DFT results

When trigonal ZrTiCl₆ (space group P3̄1m, no. 162) is calculated with rev-vdW-DF2, the E_form is -1.9 eV atom⁻¹. When Cs2LiSbBr6 (space group P4/mmm) is calculated with DFT-PBE (remark: doubtful: it includes the strain energy of another functional's geometry), the E_form is -1.4 eV atom⁻¹. When a free-standing 2D crystal of Zr₂Pt₂Te₃Se₅ is calculated with DFT-PBE, the E_form is -0.7 eV atom⁻¹. We ran PET-OMAD-S (machine-learned potential) on tetragonal AgCuSe (space group P4/nmm, no. 129) and found that its E_form is 0.0 eV atom⁻¹. When zinc-blende GaP (space group F-43m) is calculated with PBE+D3, the E_form is -0.4 eV atom⁻¹. In the lab, it shows a formation enthalpy of -102.5 kJ/mol (zincblende, 300 K). We ran PET-OMat-S (machine-learned potential) on rhombohedral CuScAsCl (space group R3m, no. 160) (remark: doubtful: it includes the strain energy of another functional's geometry) and found that its E_form is -0.8 eV atom⁻¹. We ran PET-MAD-S 1.6 (machine-learned potential) on rhombohedral Mg₂Zn₃S₃Se₂ (space group R3m, no. 160) and found that its E_form is -1.2 eV atom⁻¹. When tetragonal Al₄PAsSb₂ (space group I4̄, no. 82) is calculated with MACE-MPA-0 (machine-learned potential), the E_form is -0.3 eV atom⁻¹. We ran DFT-PBEsol on tetragonal BaCaZr₂O₆ (space group P4/mmm, no. 123) and found that its E_form is -3.3 eV atom⁻¹. We ran PET-MAD-S 1.6 (machine-learned potential) on In3GaS4 (space group Cmmm) and found that its E_form is -0.6 eV atom⁻¹. We ran DFT (LDA) on SnZnS2 (space group Pm) (remark: doubtful: it includes the strain energy of another functional's geometry) and found that its E_form is -0.5 eV atom⁻¹. When MgCdTe2 (space group Pmn21) is calculated with DFT (LDA) (remark: doubtful: it includes the strain energy of another functional's geometry), the E_form is -0.6 eV atom⁻¹.